1. CH3N(C)CH2CO_ads on nickel (111): rev-vdW-DF2 q_ads (Bader) -0.62 e, ΔΦ_ads at an area of 0.85 nm² per adsorbate -1.21 eV, maximum harmonic vibrational wavenumber of the adsorbate 3040 1/cm
2. reaction Ru(EtCp)(dmpd)* → Ru(cyclo[C(CHCH3)CHCHCHCH])(dmpd)* + H* on Ru(0001) precovered with 5.0 O per nm², 1.59 nm² cell, dmpd: 2,4-dimethylpentadienyl: rev-vdW-DF2 (remark: this method missed its lab check on clean surfaces' barriers; the barrier may be too high, as the path starts above the reactants' lowest state) forward barrier Ea,fwd, referenced to the adsorbed reactant 0.71 eV, change in transition-state energy from the clean surface, with both energies relative to the gas 0.35 eV
3. S segregant at the O-terminated Ir(111)/SiO2(0001) coincidence interface (SiO2 as α-quartz), one solute atom per 0.83 nm², matched at 13:4 surface cells, rotated by 13.9°, SiO2 strained by -0.4% and -0.4%: r²SCAN (remark: not checked against measurements; an idealized interface, with no sites tried inside the SiO2; the partner has distorted) min E_seg vs. substitutional solute in bulk Ir (E_seg < 0: segregation favored) -2.97 eV
4. TaN (P-6m2), randomly placed O atoms on N sites, 11.8 per 100 lattice sites, or 24% of the N sites: LDA on PBEsol geometries Fermi-level DOS per atom 0.36 states/(eV atom)
5. F⁻-induced Ge–O bond scission of Ge(OH)3-OH in water, 3 further explicit waters, etchant at 1 mol/L, associative path: DLPNO-CCSD(T)/CBS//B3LYP-D4 plus ωB97M-V/SMD solvation (remark: this method missed its lab check; the change with temperature is unreliable) log10 of the per-bond transition state theory rate in s⁻¹ at 80 °C in 1 M etchant -1.4
6. reaction Ir(CH2CHCHCH2)Cp(g) + 18 H2O(g) → Ir(s) + 9 CO2(g) + 47/2 H2(g): optB88-vdW//rev-vdW-DF2 (remark: this method missed its lab check, putting depositions too far uphill) ZPE-uncorrected reaction energy (electronic energies only) 5.45 eV, Gibbs free energy of reaction at 200 °C and 1 bar partial pressure of each gas -5.38 eV, Gibbs free energy of reaction at 300 °C and 1 bar partial pressure of each gas -6.79 eV, Gibbs free energy of reaction at 400 °C and 1 bar partial pressure of each gas -8.26 eV
7. Mo (Im-3m), free-standing 0.67 nm thick (110) film, 3 atomic layers, with 7.1 Cl atoms/nm² adsorbed in an ordered layer on the top face, 300 K, current along [001]: RPBE on rescaled r²SCAN geometries (remark: not checked against measurements; the adsorbed atoms are so close that they probably repel and overlap) width-normalized ballistic conductance 9.00 G₀/nm, Sharvin conductance per unit area 1.04 ×10¹⁵ S/m², specific ballistic conductance (G/A) divided by its bulk value 0.831, σ/σ_bulk (same constant τ) 0.518, G_bal/G_bal,clean along the same crystal direction 0.692
8. monoclinic ZrO2 (P21/c), Cl substituting for O neighboring an O vacancy (ClO–VO), charge +3, on the O site with 3 Zr at 2.05 to 2.16 Å: r²SCAN Zr Bader charge (one atom, 2.1 Å from the defect center) 2.58 e, O Bader charge (one atom, 2.4 Å from the defect center) -1.31 e, O Bader charge (one atom, 2.6 Å from the defect center) -1.36 e, O Bader charge (one atom, 2.7 Å from the defect center) -1.34 e, Zr Bader charge averaged over 3 atoms located 2.8 Å from the center of the defect 2.62 e, Bader charge on a single O atom at 3.0 Å from the defect centre, the lower of 2 distinct values there -1.38 e